DFT results

Compound; Space group; Functional; Bulk modulus [GPa]
Pb2ZnSn3S6; C2/m; DFT (PBEsol); 43
BaSr2CaSe4; P2/m; DFT (PBEsol); 45
CoCuPt8; Cmmm; MACE-MPA-0 (machine-learned potential); 241
AgPd2Sn; P4/mmm; DFT (PBEsol); 152
NbV2C2; R-3m; DFT (PBEsol); 247
BiGaS3; P21/m; PET-OMAD-S (machine-learned potential); 23
Ru2Ni; P-3m1; PET-OMat-S (machine-learned potential); 247
Ta3Pd; Pm-3n; DFT (PBEsol); 225
In2PbI6; R3; PET-MAD-S 1.6 (machine-learned potential); 10
Mg3Zn3S2Te3Se; Cm; DFT (PBEsol); 50
Cd3ZnHgSe3Te2; Cm; Stillinger-Weber (force field); 51
Ru3IrNi2; P3m1; PET-OMat-S (machine-learned potential); 261